Simulation summary

(01-12) surface of α-AlF3 at its hexacoordinate site, reaction Al(NH3)2* + 3 F* → Al vacancy + AlF3(NH3)2(g) at a top Al atom (originally bonded to 6 F), in-plane supercell area: 1.92 nm2 by HSE06-D3(BJ)//r2SCAN+rVV10 (remark: not checked against measurements; a state may be metastable) -> desorption energy of the etch product 4.49 eV
tetragonal copper dialuminide (I4/mcm, tetragonal), Os on the Cu site (Os(Cu)) by r²SCAN (remark: not checked against measurements) -> solution energy (against bulk Os and bulk Cu) -0.49 eV
electron-impact cracking of BH2(NiPr2) gas to BH2⁺ + NiPr2 + 2e⁻ by r2SCAN-D4//ωB97X-D3(BJ) (remark: not checked against measurements) -> thermochemical threshold energy at 0 K 13.77 eV
amorphous gallium-zinc oxide (2:1 Ga:Zn), O atom (bonded to 2 Ga and 1 Zn; 2.87 Å from the defect) at interstitial H (charge +1; as a hydroxyl; nearest metals Ga at 2.4 Å, Ga at 2.5 Å, Zn at 2.5 Å, Ga at 2.6 Å and Ga at 3.4 Å) by LAK on r2SCAN geometries (remark: such values missed their lab check; a learned potential made the glass; includes a lasting rearrangement of the glass) -> quadrupole coupling C_Q of ¹⁷O 5.43 MHz
Si-terminated bare CoSi2(111) surface (outermost trilayer Si-Co-Si), surface Co atom (bonded to 7 Si, and to Cl of the adsorbate; 0.5 Å below the adsorbate-free surface's top heavy atom; one of 2 alike) beside intact adsorbed SnCl4, coverage 0.91 × 10¹⁴ cm⁻² by r2SCAN+rVV10 (remark: partly dissociated, with a bond stretched by over 18%; at best metastable, as a reacted form is lower) -> shortest bond length Co-Si 2.26 Å, longest bond length Co-Si 2.37 Å, bond length Co-Cl (to the adsorbate) 2.47 Å
amorphous As2Se3, reaction As-Se + HF → As-F + H-Se of one molecule with one As-Se bond, at one 2.41 Å bond picked as typical, with the attacked As bonded to 3 Se, and the leaving Se to 2 As at an angle of 94° to the bond by r2SCAN+rVV10 (remark: barely checked against measurements; a learned potential made the glass; probably about 0.2 eV too low, to judge by coupled cluster on molecules; the highest of 2 saddles) -> transition-state energy (relative to the free gas and the empty glass) 0.94 eV, activation barrier (from the molecule's lowest state beside the bond) 1.39 eV
the gas-phase oxidative addition RhCl(CO)2 + PH3 → RhH(PH2)Cl(CO)2 by CCSD(T)//ωB97X-D3(BJ) (remark: the same calculation in ωB97M-V missed its lab check on activation energies; its basis overbinds saddles with such heavy atoms, so the barrier is probably too low) -> activation enthalpy at 298 K (from separated reactants, singlet path) -45.2 kJ/mol
(101) surface of α-cristobalite SiO2 with 4.9 Q³ silanols/nm², band of the Hf-O stretch of O bonded to Hf and Si (mixed with the Si-O stretch of O bonded to Hf and Si; one mode per cell) at the reacting site after the step Hf-O-H* + SiMe3(NMe2) → Hf-O-SiMe3* + HNMe2 (earlier: HfCl4 binds at O-H and loses Cl as HCl, then H2O replaces the grafted group's Cl with OH, releasing HCl (three times)), slab model with a cell area of 1.6 nm² by GGA-PBEsol (remark: not checked against measurements; another conformer than in r2SCAN+rVV10; a dipole slope is far from the other methods'; the product may have lower forms) -> infrared intensity (per cell, field normal to the surface) 25 km/mol
m-hafnium(IV) oxide, Nb on the Hf site next to H at an interstitial site (Nb(Hf)–H(i)), μ_tot(q = -1) = 1 μB, μ_tot(q = -2) = 2 μB, q = -1 in a metastable atomic configuration by HISS (remark: the pair isn't bound at some charges; the host also self-traps holes; such values missed their lab check) -> vertical emission energy if radiative (hole capture at charge -2) 4.19 eV, vertical photoionization energy (hole release from charge -1) 6.32 eV
a free-standing (100) film of 6 cation layers cut from cubic (fluorite, Fm-3m) CeO2, with 1 × (3 O replaced by 2 N) on each face per 29 Å² cell by r2SCAN+rVV10 (remark: not checked against measurements) -> mean bond length of N bound to 4 cations (inside the film) 2.24 Å, mean Bader charge of N bound to 4 cations (inside the film) -1.32 e
O3≡Si• dangling bond near the SiO2/Si0.75Ge0.25(001) interface, with the Si0.75Ge0.25 pseudomorphically strained to Si, 3.6 Å into the amorphous SiO2 from interface 2, total charge 0, reaction: Si-H + NH3 → Si-NH2 + H2 by r²SCAN (remark: one path at one site in one model; the reactants have a lower arrangement; not checked against measurements) -> energy of the initial state relative to the neutral passivated site alone and NH3 in the gas -0.01 eV
initially bare ZrN(100), after adsorbing 1.2 Cl per nm², reaction Cl(g) → Cl(surface), 0.84 nm² cell by RPBE//r2SCAN+rVV10 (remark: not checked against measurements) -> mean reaction energy (from zero up to this coverage) -4.23 eV
the reaction COH* → OH* + C* on RuAl(110) by non-spin-polarized r2SCAN+rVV10//rev-vdW-DF2 (remark: the same calculation in rev-vdW-DF2 missed its lab check; these minima needn't be the lowest) -> forward barrier from the local minimum just before the transition state 0.926 eV, reverse barrier from the local minimum just after the transition state 1.385 eV
ZrSiO4 (I41/amd), N on O's site next to P on Si's site, charge 0, Cs symmetry, local vibrational mode: the 2nd highest of 2, in a phonon gap by RPBE at r2SCAN's lattice (remark: its lab check passed, but had no case like this; may lie within the host's longitudinal optical band) -> harmonic wavenumber 680 cm-1
entrance-channel complex for gas-phase formation of Ta(GeH2Cl)Cl4 from TaCl5 and GeH2 by insertion, S = 0 by ωB97X-D3(BJ) -> Ta-Cl distance (bond that the reaction breaks) 2.48 Å, Ta-Cl Mayer bond order (bond that the reaction breaks) 0.65, Ta-Ge distance (bond that the reaction forms) 3.20 Å, Ta-Ge Mayer bond order (bond that the reaction forms) 0.23, Ge-Cl distance (bond that the reaction forms) 2.41 Å, Ge-Cl Mayer bond order (bond that the reaction forms) 0.54
conversion of surface-bound Si2H6 to surface-bound SiH3SiH2 and one H adatom on Mo(110) with acac preadsorbed at an areal density of 2.3 nm⁻², 1.75 nm² cell, acac: acetylacetonate by harmonic transition-state theory on r2SCAN+rVV10//rev-vdW-DF2 (remark: the same calculation in rev-vdW-DF2 missed its lab check on clean surfaces' barriers; an adsorbed state may be short-lived; the layer has a lower arrangement that the search missed; further bonds break past the saddle) -> log10 of the backward rate constant in s⁻¹ (300 °C, per site at unit coverages) -0.3